[optB88-vdW] WGe2 (#139), Ga atom occupying a Ge lattice site, 1-in-18 replacement: electronic DOS in a window of about ±0.4 eV centered on the Fermi energy = 0.294 states/eV per atom
[DFT (PBE)] YBaCuFeO5 (P4mm) (remark: doubtful): electronic DOS in a window of about ±0.4 eV centered on the Fermi energy = 0.243 states/eV per atom, spin polarization near E_F = -15.14 %
[DFT (PBE)] B82-AlZr2, neutral Al-on-Zr antisite (14-fold site), 36 atoms/cell: electronic DOS in a window of about ±0.4 eV centered on the Fermi energy = 0.810 states/eV per atom
[r2SCAN meta-GGA] alpha-Ti3O5: electronic DOS in a window of about ±0.4 eV centered on the Fermi energy = 0.594 states/eV per atom
[DFT (PBEsol)] AlNb6Sb (#200) (remark: doubtful): electronic DOS in a window of about ±0.4 eV centered on the Fermi energy = 1.046 states/eV per atom
[DFT (PBEsol)] body-centered cubic Li, neutral C in an interstitial position, 54 atoms/cell: electronic DOS in a window of about ±0.4 eV centered on the Fermi energy = 0.467 states/eV per atom
[DFT (PBE)] Ge2Si3C3Sn2 (#8): electronic DOS in a window of about ±0.4 eV centered on the Fermi energy = 0.095 states/eV per atom
[r2SCAN meta-GGA] Ti3N2 (#167), C atom occupying a N lattice site, x_C = 25%: electronic DOS in a window of about ±0.4 eV centered on the Fermi energy = 0.564 states/eV per atom